Q: What does BLYP give for neutral antimony on the hafnium site (Sb<sub>Hf</sub>) in Ca<sub>2</sub>HfZrSb<sub>4</sub> in P2/m (supercell of 32 atoms)?
A: The mean density of states in a window of roughly ±0.4 eV centred on E<sub>F</sub> is 0.250 states/eV per atom.

Task: estimate the HSE06+D3(BJ) result for Te substituting for Se (site 1 of 2) in CuSe2Br in P21/c (1 in 16).
Answer: calculated largest energy gap near the Fermi level 1.913 eV and calculated occupied-unoccupied gap 1.913 eV

Q: What does HSE12s give for a neutral In-on-Ga antisite in In4Ga2P3As3 in P-4m2 (24-atom cell)?
A: The calculated largest energy gap near the Fermi level is 1.175 eV and the calculated occupied-unoccupied gap is 1.175 eV.

Q: What does DFT (LDA) give for the SrY<sub>2</sub>F<sub>8</sub>(001) surface in C2 (film thickness 10.3 Å)?
A: The calculated direct band gap is 6.450 eV.

Task: estimate the DFT-PBEsol result for the BaIrSbO<sub>6</sub>(11-20) surface in P312 (film thickness 8.0 Å).
Answer: highest spin moment of any atom 0.411 μB

Task: estimate the DFT-r2SCAN result for a neutral H interstitial in NbWMo2Se8 in Cm (24-atom cell, from the pure elements) (remark: doubtful: it includes the strain energy of another functional's geometry).
Answer: formation enthalpy 0.72 eV

Task: estimate the r2SCAN+SOC result for a neutral silver vacancy (V<sub>Ag</sub>) in YScAgIn in F-43m (supercell of 32 atoms).
Answer: mean density of states in a window of roughly ±0.4 eV centred on E<sub>F</sub> 0.736 states/eV per atom

Task: estimate the DFT (LDA) result for the Al<sub>2</sub>BAs<sub>3</sub>(010) surface in Imm2 (film thickness 22.8 Å) (remark: doubtful: it includes the strain energy of another functional's geometry).
Answer: surface formation energy 1.17 J/m^2

Q: What does DFT (LDA) give for a substitutional titanium impurity at the yttrium site (Ti<sub>Y</sub>) (5-fold site) in La<sub>2</sub>Y<sub>2</sub>Sc<sub>2</sub>O<sub>9</sub> in Cm (1 of 4 replaced)?
A: The total spin magnetic moment of the cell is 1 μB and the highest spin moment of any atom is 0.333 μB.

Q: What does DFT-HSE06 give for Cd<sub>2</sub>ZnWO<sub>6</sub> in P2<sub>1</sub>/c?
A: The separation of the closest pair of atoms is 1.909 angstrom.

Task: estimate the r2SCAN+SOC result for Ca<sub>2</sub>HfO<sub>4</sub> in Pbam.
Answer: calculated energy gap 4.36 eV

Task: estimate the DFT-HSE06 result for the Hf<sub>4</sub>NbN<sub>4</sub>(001) surface in I4/m (film thickness 4.5 Å).
Answer: calculated energy gap 0.00 eV